Relaxed structures from a DFT study of AlCl3 adsorbed on Al-terminated θ-CuAl2(001) precovered with 6.8 I per nm²

They can include metastable forms and reference structures, such as a clean host or a free molecule. Learned potentials proposed many of the starting structures, and made any amorphous part.

A slab (Al65Cl3Cu24I10), relaxed in rev-vdW-DF2 with the first 48 atoms held:
102
Lattice="12.0884 0 0 0 12.0884 0 0 0 27.5" pbc="T T F"
Al 3.979 0.957 6
Al 10.023 0.957 6
Al 0.957 2.065 6
Al 7.001 2.065 6
Al 5.088 3.979 6
Al 11.132 3.979 6
Al 2.065 5.088 6
Al 8.11 5.088 6
Al 3.979 7.001 6
Al 10.023 7.001 6
Al 0.957 8.11 6
Al 7.001 8.11 6
Al 5.088 10.023 6
Al 11.132 10.023 6
Al 2.065 11.132 6
Al 8.11 11.132 6
Cu 0 0 7.218
Cu 6.044 0 7.218
Cu 3.022 3.022 7.218
Cu 9.066 3.022 7.218
Cu 0 6.044 7.218
Cu 6.044 6.044 7.218
Cu 3.022 9.066 7.218
Cu 9.066 9.066 7.218
Al 2.065 0.957 8.435
Al 8.11 0.957 8.435
Al 5.088 2.065 8.435
Al 11.132 2.065 8.435
Al 0.957 3.979 8.435
Al 7.001 3.979 8.435
Al 3.979 5.088 8.435
Al 10.023 5.088 8.435
Al 2.065 7.001 8.435
Al 8.11 7.001 8.435
Al 5.088 8.11 8.435
Al 11.132 8.11 8.435
Al 0.957 10.023 8.435
Al 7.001 10.023 8.435
Al 3.979 11.132 8.435
Al 10.023 11.132 8.435
Cu 0 0 9.653
Cu 6.044 0 9.653
Cu 3.022 3.022 9.653
Cu 9.066 3.022 9.653
Cu 0 6.044 9.653
Cu 6.044 6.044 9.653
Cu 3.022 9.066 9.653
Cu 9.066 9.066 9.653
Al 8.149 5.138 10.696
Al 0.906 8.157 10.701
Al 8.172 11.211 10.711
Al 3.94 0.961 10.797
Al 0.932 2.083 10.806
Al 5.158 3.918 10.79
Al 3.896 6.933 10.771
Al 2.046 11.128 10.84
Al 10.073 0.965 10.916
Al 11.111 3.98 10.884
Al 2.021 5.078 10.912
Al 10.022 7.001 10.856
Al 6.988 8.144 10.861
Al 11.095 10.012 10.938
Al 5.091 10.071 10.89
Al 7.056 2.059 10.955
Cu 3.003 3.035 12.12
Cu 6.075 6.071 12.096
Cu 12.046 6.051 12.104
Cu 9.039 9.02 12.11
Cu 2.992 9.069 12.06
Cu 5.987 0.116 12.153
Cu 9.139 2.911 12.247
Cu 12.084 12.006 12.183
Al 5.002 8.065 12.988
Al 0.763 3.862 13.142
Al 4.117 4.972 13.127
Al 7.245 10.317 13.122
Al 3.816 11.181 13.13
Al 7.444 4.339 13.185
Al 1.625 7.424 13.232
Al 8.135 7.003 13.326
Al 11.094 8.169 13.279
Al 1.853 1.113 13.359
Al 10.104 5.082 13.373
Al 1.085 10.101 13.403
Al 10.014 11.065 13.382
Al 8.059 0.889 13.462
Al 4.575 1.713 13.546
Al 11.073 1.827 13.484
I 5.796 3.702 15.167
I 2.98 6.301 15.238
I 5.66 9.506 15.154
I 10.262 9.455 15.607
I 11.371 5.022 15.709
I 2.735 1.827 15.829
I 1.924 10.169 15.881
I 7.317 0.613 15.981
I 11.012 1.193 15.983
I 7.826 6.584 16.177
Cl 4.7 7.648 18.233
Al 6.818 7.721 18.479
Cl 7.598 9.694 18.468
Cl 7.623 6.358 19.87

A slab (Al65Cl3Cu24I10), relaxed in rev-vdW-DF2 with the first 48 atoms held:
102
Lattice="12.0884 0 0 0 12.0884 0 0 0 27.5" pbc="T T F"
Al 3.979 0.957 6
Al 10.023 0.957 6
Al 0.957 2.065 6
Al 7.001 2.065 6
Al 5.088 3.979 6
Al 11.132 3.979 6
Al 2.065 5.088 6
Al 8.11 5.088 6
Al 3.979 7.001 6
Al 10.023 7.001 6
Al 0.957 8.11 6
Al 7.001 8.11 6
Al 5.088 10.023 6
Al 11.132 10.023 6
Al 2.065 11.132 6
Al 8.11 11.132 6
Cu 0 0 7.218
Cu 6.044 0 7.218
Cu 3.022 3.022 7.218
Cu 9.066 3.022 7.218
Cu 0 6.044 7.218
Cu 6.044 6.044 7.218
Cu 3.022 9.066 7.218
Cu 9.066 9.066 7.218
Al 2.065 0.957 8.435
Al 8.11 0.957 8.435
Al 5.088 2.065 8.435
Al 11.132 2.065 8.435
Al 0.957 3.979 8.435
Al 7.001 3.979 8.435
Al 3.979 5.088 8.435
Al 10.023 5.088 8.435
Al 2.065 7.001 8.435
Al 8.11 7.001 8.435
Al 5.088 8.11 8.435
Al 11.132 8.11 8.435
Al 0.957 10.023 8.435
Al 7.001 10.023 8.435
Al 3.979 11.132 8.435
Al 10.023 11.132 8.435
Cu 0 0 9.653
Cu 6.044 0 9.653
Cu 3.022 3.022 9.653
Cu 9.066 3.022 9.653
Cu 0 6.044 9.653
Cu 6.044 6.044 9.653
Cu 3.022 9.066 9.653
Cu 9.066 9.066 9.653
Al 3.922 0.905 10.701
Al 11.172 3.924 10.707
Al 0.879 8.17 10.713
Al 5.158 3.895 10.754
Al 8.168 5.14 10.789
Al 6.993 8.128 10.818
Al 5.104 10.023 10.82
Al 10.006 0.935 10.856
Al 0.965 2.031 10.865
Al 7.007 2.03 10.889
Al 2.047 5.105 10.875
Al 3.958 7 10.858
Al 10.037 7.024 10.921
Al 8.109 11.116 10.901
Al 11.102 10.067 10.962
Al 2.037 11.117 10.956
Cu 6.018 0.01 12.086
Cu 2.998 3.005 12.07
Cu 9.017 2.989 12.097
Cu 12.058 6.04 12.115
Cu 6.064 6.094 12.108
Cu 3.02 9.089 12.084
Cu 0.025 0.033 12.218
Cu 9.11 9.033 12.28
Al 4.028 5.038 12.93
Al 0.883 3.82 13.142
Al 7.114 4.136 13.147
Al 8.111 0.868 13.246
Al 4.651 1.655 13.233
Al 10.401 4.654 13.239
Al 1.735 7.377 13.194
Al 5.064 8.241 13.163
Al 7 10.17 13.315
Al 3.941 11.107 13.25
Al 10.056 11.152 13.319
Al 1.995 1.051 13.392
Al 11.184 8.07 13.438
Al 10.898 1.925 13.463
Al 7.684 7.406 13.489
Al 0.99 10.099 13.538
I 8.716 5.498 15.171
I 2.736 5.736 15.151
I 5.756 2.989 15.283
I 5.862 7.703 15.731
I 2.831 10.267 15.675
I 11.025 10.663 15.717
I 7.127 11.376 15.693
I 1.748 1.973 15.843
I 9.966 2.148 15.922
I 11.725 7.075 16.205
Cl 8.643 8.565 18.004
Al 10.24 7.257 18.509
Cl 9.629 5.238 18.782
Cl 11.686 8.015 19.844

A slab (Al65Cl3Cu24I10), relaxed in rev-vdW-DF2 with the first 48 atoms held:
102
Lattice="12.0884 0 0 0 12.0884 0 0 0 27.5" pbc="T T F"
Al 3.979 0.957 6
Al 10.023 0.957 6
Al 0.957 2.065 6
Al 7.001 2.065 6
Al 5.088 3.979 6
Al 11.132 3.979 6
Al 2.065 5.088 6
Al 8.11 5.088 6
Al 3.979 7.001 6
Al 10.023 7.001 6
Al 0.957 8.11 6
Al 7.001 8.11 6
Al 5.088 10.023 6
Al 11.132 10.023 6
Al 2.065 11.132 6
Al 8.11 11.132 6
Cu 0 0 7.218
Cu 6.044 0 7.218
Cu 3.022 3.022 7.218
Cu 9.066 3.022 7.218
Cu 0 6.044 7.218
Cu 6.044 6.044 7.218
Cu 3.022 9.066 7.218
Cu 9.066 9.066 7.218
Al 2.065 0.957 8.435
Al 8.11 0.957 8.435
Al 5.088 2.065 8.435
Al 11.132 2.065 8.435
Al 0.957 3.979 8.435
Al 7.001 3.979 8.435
Al 3.979 5.088 8.435
Al 10.023 5.088 8.435
Al 2.065 7.001 8.435
Al 8.11 7.001 8.435
Al 5.088 8.11 8.435
Al 11.132 8.11 8.435
Al 0.957 10.023 8.435
Al 7.001 10.023 8.435
Al 3.979 11.132 8.435
Al 10.023 11.132 8.435
Cu 0 0 9.653
Cu 6.044 0 9.653
Cu 3.022 3.022 9.653
Cu 9.066 3.022 9.653
Cu 0 6.044 9.653
Cu 6.044 6.044 9.653
Cu 3.022 9.066 9.653
Cu 9.066 9.066 9.653
Al 5.099 3.941 10.674
Al 5.109 9.978 10.693
Al 3.932 0.891 10.845
Al 0.945 2.087 10.79
Al 7.002 2.072 10.805
Al 8.134 5.129 10.81
Al 0.951 8.129 10.802
Al 6.997 8.13 10.833
Al 8.1 11.193 10.826
Al 10.015 0.991 10.879
Al 11.147 4.022 10.867
Al 2.057 5.058 10.909
Al 3.995 6.948 10.919
Al 10.03 7.049 10.906
Al 11.129 10.08 10.916
Al 2.031 11.072 10.936
Cu 6.012 0.051 12.096
Cu 2.997 2.889 12.146
Cu 9.054 3.108 12.082
Cu 6.122 6.085 12.146
Cu 9.025 9.194 12.107
Cu 0.002 0.104 12.172
Cu 0.037 6.16 12.154
Cu 2.994 8.918 12.182
Al 4.513 4.601 13.16
Al 10.025 5.139 13.192
Al 8.141 7.096 13.199
Al 4.429 10.691 13.177
Al 9.88 11.307 13.203
Al 7.92 1.154 13.317
Al 5.113 1.985 13.382
Al 10.89 2.122 13.391
Al 7.142 3.987 13.379
Al 0.849 4.156 13.397
Al 5.188 8.059 13.401
Al 10.932 8.226 13.4
Al 7.112 10.198 13.412
Al 0.913 10.25 13.467
Al 1.482 1.514 13.611
Al 1.483 7.558 13.704
I 2.914 5.12 15.107
I 3.033 10.963 15.303
Cl 9.971 1.81 15.529
I 11.161 10.78 15.546
Cl 7.574 4.327 15.611
I 11.242 4.864 15.568
I 9.119 7.729 15.602
Al 7.599 1.944 15.923
I 5.293 7.651 15.972
I 7.316 11.044 15.969
I 4.893 1.964 16.091
I 1.261 1.839 16.213
I 1.187 7.913 16.337
Cl 7.944 1.925 18.044

A slab (Al65Cl3Cu24I10), relaxed in rev-vdW-DF2 with the first 48 atoms held:
102
Lattice="12.0884 0 0 0 12.0884 0 0 0 27.5" pbc="T T F"
Al 3.979 0.957 6
Al 10.023 0.957 6
Al 0.957 2.065 6
Al 7.001 2.065 6
Al 5.088 3.979 6
Al 11.132 3.979 6
Al 2.065 5.088 6
Al 8.11 5.088 6
Al 3.979 7.001 6
Al 10.023 7.001 6
Al 0.957 8.11 6
Al 7.001 8.11 6
Al 5.088 10.023 6
Al 11.132 10.023 6
Al 2.065 11.132 6
Al 8.11 11.132 6
Cu 0 0 7.218
Cu 6.044 0 7.218
Cu 3.022 3.022 7.218
Cu 9.066 3.022 7.218
Cu 0 6.044 7.218
Cu 6.044 6.044 7.218
Cu 3.022 9.066 7.218
Cu 9.066 9.066 7.218
Al 2.065 0.957 8.435
Al 8.11 0.957 8.435
Al 5.088 2.065 8.435
Al 11.132 2.065 8.435
Al 0.957 3.979 8.435
Al 7.001 3.979 8.435
Al 3.979 5.088 8.435
Al 10.023 5.088 8.435
Al 2.065 7.001 8.435
Al 8.11 7.001 8.435
Al 5.088 8.11 8.435
Al 11.132 8.11 8.435
Al 0.957 10.023 8.435
Al 7.001 10.023 8.435
Al 3.979 11.132 8.435
Al 10.023 11.132 8.435
Cu 0 0 9.653
Cu 6.044 0 9.653
Cu 3.022 3.022 9.653
Cu 9.066 3.022 9.653
Cu 0 6.044 9.653
Cu 6.044 6.044 9.653
Cu 3.022 9.066 9.653
Cu 9.066 9.066 9.653
Al 8.147 5.128 10.7
Al 0.908 8.15 10.712
Al 8.183 11.224 10.716
Al 3.934 0.954 10.8
Al 0.935 2.08 10.81
Al 5.153 3.923 10.779
Al 3.9 6.935 10.765
Al 2.044 11.124 10.836
Al 10.083 0.984 10.922
Al 7.053 2.076 10.939
Al 11.111 3.99 10.862
Al 2.033 5.077 10.895
Al 10.022 6.994 10.869
Al 6.999 8.13 10.867
Al 11.103 10.009 10.945
Al 5.093 10.066 10.885
Cu 3.016 3.032 12.118
Cu 6.073 6.064 12.091
Cu 12.064 6.062 12.097
Cu 9.047 9.016 12.12
Cu 2.979 9.062 12.063
Cu 5.999 0.13 12.156
Cu 9.143 2.95 12.235
Cu 12.086 12.016 12.194
Al 5.008 8.068 12.976
Al 0.766 3.852 13.088
Al 7.183 10.258 13.082
Al 3.861 11.165 13.132
Al 7.493 4.403 13.222
Al 4.17 4.926 13.156
Al 1.899 1.06 13.331
Al 1.611 7.444 13.271
Al 11.085 8.175 13.329
Al 8.111 0.879 13.369
Al 10.128 5.12 13.384
Al 8.081 7.062 13.403
Al 1.118 10.135 13.44
Al 10.008 11.068 13.364
Al 4.615 1.749 13.524
Al 11.069 1.85 13.503
I 5.888 3.651 15.187
I 5.411 9.657 15.151
I 2.954 6.206 15.251
I 10.204 9.58 15.628
I 2.83 1.722 15.79
I 11.195 5.279 15.772
I 11.049 1.361 16.02
I 7.547 6.884 15.966
I 1.807 10.105 15.966
I 7.372 0.46 16.083
Cl 8.425 3.709 17.996
Al 7.413 1.905 18.45
Cl 5.323 2.152 18.756
Cl 8.421 0.52 19.677

A slab (Al65Cl3Cu24I10), relaxed in rev-vdW-DF2 with the first 48 atoms held:
102
Lattice="12.0884 0 0 0 12.0884 0 0 0 27.5" pbc="T T F"
Al 3.979 0.957 6
Al 10.023 0.957 6
Al 0.957 2.065 6
Al 7.001 2.065 6
Al 5.088 3.979 6
Al 11.132 3.979 6
Al 2.065 5.088 6
Al 8.11 5.088 6
Al 3.979 7.001 6
Al 10.023 7.001 6
Al 0.957 8.11 6
Al 7.001 8.11 6
Al 5.088 10.023 6
Al 11.132 10.023 6
Al 2.065 11.132 6
Al 8.11 11.132 6
Cu 0 0 7.218
Cu 6.044 0 7.218
Cu 3.022 3.022 7.218
Cu 9.066 3.022 7.218
Cu 0 6.044 7.218
Cu 6.044 6.044 7.218
Cu 3.022 9.066 7.218
Cu 9.066 9.066 7.218
Al 2.065 0.957 8.435
Al 8.11 0.957 8.435
Al 5.088 2.065 8.435
Al 11.132 2.065 8.435
Al 0.957 3.979 8.435
Al 7.001 3.979 8.435
Al 3.979 5.088 8.435
Al 10.023 5.088 8.435
Al 2.065 7.001 8.435
Al 8.11 7.001 8.435
Al 5.088 8.11 8.435
Al 11.132 8.11 8.435
Al 0.957 10.023 8.435
Al 7.001 10.023 8.435
Al 3.979 11.132 8.435
Al 10.023 11.132 8.435
Cu 0 0 9.653
Cu 6.044 0 9.653
Cu 3.022 3.022 9.653
Cu 9.066 3.022 9.653
Cu 0 6.044 9.653
Cu 6.044 6.044 9.653
Cu 3.022 9.066 9.653
Cu 9.066 9.066 9.653
Al 3.933 6.977 10.698
Al 9.969 6.954 10.686
Al 4.01 0.97 10.832
Al 10.103 0.981 10.837
Al 6.946 2.111 10.795
Al 11.162 3.973 10.825
Al 8.148 11.138 10.761
Al 2.087 11.153 10.827
Al 0.985 2.08 10.928
Al 5.085 4.007 10.855
Al 2.089 5.077 10.852
Al 8.11 5.061 10.886
Al 0.932 8.088 10.895
Al 6.965 8.077 10.904
Al 5.077 9.979 10.866
Al 11.15 9.982 10.858
Cu 3.098 3.047 12.124
Cu 9.119 3.046 12.108
Cu 0.083 6 12.129
Cu 8.963 9.028 12.128
Cu 6.107 12.023 12.095
Cu 0.095 0.015 12.208
Cu 6.12 5.984 12.168
Cu 2.896 9.089 12.153
Al 8.242 0.892 12.923
Al 10.729 7.617 13.177
Al 4.696 7.673 13.184
Al 10.14 11.073 13.15
Al 4.049 11.203 13.156
Al 2.172 1.072 13.349
Al 5.116 1.947 13.3
Al 7.016 3.821 13.277
Al 0.959 3.929 13.262
Al 11.029 2.003 13.352
Al 10.214 4.914 13.425
Al 4.117 4.955 13.417
Al 8.094 6.924 13.38
Al 2.042 6.961 13.379
Al 7.45 10.441 13.573
Al 1.399 10.485 13.666
I 11.205 9.317 15.121
I 5.183 9.429 15.114
Cl 7.907 3.575 15.49
Cl 10.415 1.426 15.594
I 1.711 2.635 15.556
I 4.764 4.961 15.909
I 11.024 5.081 15.895
I 1.941 7.296 15.945
I 5.349 1.173 15.965
I 7.908 7.236 15.96
I 1.973 11.139 16.195
Al 8.135 1.498 16.412
I 8.217 10.938 16.467
Cl 8.335 2.028 18.447

A slab (Al65Cl3Cu24I10), relaxed in rev-vdW-DF2 with the first 48 atoms held:
102
Lattice="12.0884 0 0 0 12.0884 0 0 0 25" pbc="T T F"
Al 3.979 0.957 6
Al 10.023 0.957 6
Al 0.957 2.065 6
Al 7.001 2.065 6
Al 5.088 3.979 6
Al 11.132 3.979 6
Al 2.065 5.088 6
Al 8.11 5.088 6
Al 3.979 7.001 6
Al 10.023 7.001 6
Al 0.957 8.11 6
Al 7.001 8.11 6
Al 5.088 10.023 6
Al 11.132 10.023 6
Al 2.065 11.132 6
Al 8.11 11.132 6
Cu 0 0 7.218
Cu 6.044 0 7.218
Cu 3.022 3.022 7.218
Cu 9.066 3.022 7.218
Cu 0 6.044 7.218
Cu 6.044 6.044 7.218
Cu 3.022 9.066 7.218
Cu 9.066 9.066 7.218
Al 2.065 0.957 8.435
Al 8.11 0.957 8.435
Al 5.088 2.065 8.435
Al 11.132 2.065 8.435
Al 0.957 3.979 8.435
Al 7.001 3.979 8.435
Al 3.979 5.088 8.435
Al 10.023 5.088 8.435
Al 2.065 7.001 8.435
Al 8.11 7.001 8.435
Al 5.088 8.11 8.435
Al 11.132 8.11 8.435
Al 0.957 10.023 8.435
Al 7.001 10.023 8.435
Al 3.979 11.132 8.435
Al 10.023 11.132 8.435
Cu 0 0 9.653
Cu 6.044 0 9.653
Cu 3.022 3.022 9.653
Cu 9.066 3.022 9.653
Cu 0 6.044 9.653
Cu 6.044 6.044 9.653
Cu 3.022 9.066 9.653
Cu 9.066 9.066 9.653
Al 8.188 5.159 10.687
Al 8.158 11.202 10.73
Al 3.932 0.945 10.792
Al 0.936 2.086 10.805
Al 5.172 3.92 10.774
Al 3.918 6.942 10.802
Al 0.924 8.076 10.824
Al 6.991 8.136 10.844
Al 10.05 0.974 10.874
Al 7.061 2.053 10.915
Al 11.114 3.972 10.868
Al 2.037 5.043 10.911
Al 10.081 7.023 10.897
Al 11.118 9.969 10.87
Al 5.088 10.051 10.871
Al 2.029 11.104 10.856
Cu 3.074 3.008 12.142
Cu 6.096 6.082 12.063
Cu 2.931 9 12.11
Cu 9.018 9.015 12.107
Cu 12.03 12.004 12.102
Cu 5.967 0.126 12.152
Cu 9.12 2.942 12.174
Cu 12.078 5.965 12.175
Al 1.922 0.937 13.148
Al 5.036 8.098 13.07
Al 7.148 10.244 13.081
Al 7.444 4.359 13.179
Al 4.217 4.91 13.173
Al 3.878 11.033 13.174
Al 9.939 11.144 13.194
Al 0.926 3.851 13.27
Al 0.864 10.015 13.265
Al 8.037 0.966 13.402
Al 11.162 1.908 13.437
Al 10.117 5.011 13.403
Al 8.076 7.057 13.405
Al 1.432 7.385 13.544
Al 4.55 1.599 13.64
Al 10.868 8.163 13.592
I 5.838 3.785 15.191
I 3.645 6.813 15.181
I 5.557 10.042 15.264
Cl 11.459 1.096 15.631
I 9.939 10.016 15.61
I 9.877 4.151 15.843
Cl 4.096 1.088 15.922
I 1.73 3.814 15.904
I 0.005 7.086 15.915
I 1.734 10.427 15.859
I 7.8 0.941 16.012
Al 1.707 1.09 16.036
I 7.521 7.117 15.975
Cl 1.598 1.046 18.184

A slab (Al64Cu24I10), relaxed in rev-vdW-DF2 with the first 48 atoms held:
98
Lattice="12.0884 0 0 0 12.0884 0 0 0 27.5" pbc="T T F"
Al 3.979 0.957 6
Al 10.023 0.957 6
Al 0.957 2.065 6
Al 7.001 2.065 6
Al 5.088 3.979 6
Al 11.132 3.979 6
Al 2.065 5.088 6
Al 8.11 5.088 6
Al 3.979 7.001 6
Al 10.023 7.001 6
Al 0.957 8.11 6
Al 7.001 8.11 6
Al 5.088 10.023 6
Al 11.132 10.023 6
Al 2.065 11.132 6
Al 8.11 11.132 6
Cu 0 0 7.218
Cu 6.044 0 7.218
Cu 3.022 3.022 7.218
Cu 9.066 3.022 7.218
Cu 0 6.044 7.218
Cu 6.044 6.044 7.218
Cu 3.022 9.066 7.218
Cu 9.066 9.066 7.218
Al 2.065 0.957 8.435
Al 8.11 0.957 8.435
Al 5.088 2.065 8.435
Al 11.132 2.065 8.435
Al 0.957 3.979 8.435
Al 7.001 3.979 8.435
Al 3.979 5.088 8.435
Al 10.023 5.088 8.435
Al 2.065 7.001 8.435
Al 8.11 7.001 8.435
Al 5.088 8.11 8.435
Al 11.132 8.11 8.435
Al 0.957 10.023 8.435
Al 7.001 10.023 8.435
Al 3.979 11.132 8.435
Al 10.023 11.132 8.435
Cu 0 0 9.653
Cu 6.044 0 9.653
Cu 3.022 3.022 9.653
Cu 9.066 3.022 9.653
Cu 0 6.044 9.653
Cu 6.044 6.044 9.653
Cu 3.022 9.066 9.653
Cu 9.066 9.066 9.653
Al 3.917 0.901 10.696
Al 11.171 3.925 10.706
Al 0.881 8.171 10.713
Al 5.149 3.899 10.762
Al 8.171 5.147 10.793
Al 6.997 8.124 10.816
Al 5.104 10.016 10.815
Al 10.003 0.93 10.851
Al 0.963 2.03 10.863
Al 7 2.033 10.884
Al 2.048 5.106 10.872
Al 3.957 7.002 10.861
Al 10.044 7.032 10.939
Al 8.106 11.104 10.905
Al 11.103 10.066 10.965
Al 2.032 11.111 10.955
Cu 2.994 3.006 12.072
Cu 9.024 2.991 12.09
Cu 12.061 6.045 12.105
Cu 6.051 6.096 12.113
Cu 3.02 9.081 12.084
Cu 6.018 12.086 12.088
Cu 0.02 0.035 12.218
Cu 9.122 9.027 12.301
Al 4.016 5.04 12.948
Al 0.885 3.828 13.138
Al 7.069 4.092 13.113
Al 8.123 0.863 13.205
Al 4.636 1.633 13.224
Al 10.412 4.661 13.24
Al 1.709 7.393 13.209
Al 5.068 8.248 13.181
Al 3.935 11.096 13.248
Al 6.998 10.172 13.342
Al 10.062 11.145 13.335
Al 1.985 1.051 13.394
Al 10.895 1.933 13.471
Al 7.662 7.417 13.496
Al 11.16 8.01 13.533
Al 0.967 10.084 13.515
I 8.639 5.428 15.134
I 2.673 5.743 15.16
I 5.721 2.946 15.279
I 2.841 10.254 15.669
I 11.051 10.737 15.74
I 7.117 11.321 15.743
I 5.859 7.653 15.803
I 1.75 1.955 15.857
I 9.954 2.167 15.946
I 11.512 7.138 16.066
